formula	symmetry	system	method	result
Ti3MoAl2	P-3m1	(10-10) slab, 15.4 Å film	r²SCAN	DOS near E_F (about ±0.2 eV) 0.587 states/eV per atom
RbSmC2O6	C2/c	(0 0 1) slab, 10.0 Å film	PBEsol	DOS near E_F (about ±0.2 eV) 0.728 states/eV per atom; spin polarization near E_F 100 %; maximum spin magnetic moment on a single atom 5.019 μ_B
Zr5Ru	P4/mmm	(110) surface, 4.6 Å film	PBEsol	DOS near E_F (about ±0.2 eV) 1.248 states/eV per atom
CoSi	P21/c	-	WC	DOS near E_F (about ±0.2 eV) 0.164 states/eV per atom
Y4RuPt3	P4/mmm	(1 1 0) slab, 4.8 Å film	optPBE-vdW	DOS near E_F (about ±0.2 eV) 0.750 states/eV per atom
ScInAl	-	(11-20) surface slab, about 14 Å thick	LDA	DOS near E_F (about ±0.2 eV) 0.527 states/eV per atom
Ti4InGeC2	P-6m2	(11-20) surface, 7.7 Å film	HISS	DOS near E_F (about ±0.2 eV) 0.312 states/eV per atom
Ca4Au2Ge	R-3m	(10-11) slab, 12.9 Å film	HSE06	DOS near E_F (about ±0.2 eV) 0.363 states/eV per atom
La5AgZn4	-	(110) film, about 8 Å thick, with Li for the outermost Ag	r²SCAN	DOS near E_F (about ±0.2 eV) 0.914 states/eV per atom
Zr4AuGe	P4/mcc	(1 0 1) slab, 4.2 Å film	SCAN+rVV10	DOS near E_F (about ±0.2 eV) 1.059 states/eV per atom
TiNbAl6	C2/m	(0 1 0) slab, 3.8 Å film	r²SCAN	DOS near E_F (about ±0.2 eV) 0.769 states/eV per atom
Ni2SnTe2	P63/mmc	two-dimensional structure, 3 layers	HSE06+D3(BJ)	DOS near E_F (about ±0.2 eV) 0.441 states/eV per atom